Calculated properties

formula & system & functional & remark & transition level above valence band of monoclinic HfO2 (-1/-2) [eV] & transition level below conduction band of monoclinic HfO2 (-1/-2) [eV] & transition level above valence band of amorphous SiO2 (-1/-2) [eV] & transition level below conduction band of amorphous SiO2 (-1/-2) [eV] \\
\hline
Hf on Si's site near the interface of monoclinic HfO2(001) on amorphous SiO2 & interface 2, depth 1.6 Å into a-SiO2, 4 oxygen neighbors & hybrid DFT (HSE06) & one site in one model; one charge is only metastable; includes a wider rearrangement of the stack; not converged with the cell's size; this method missed its lab check & 5.73 & -0.05 & 6.34 & 1.13 \\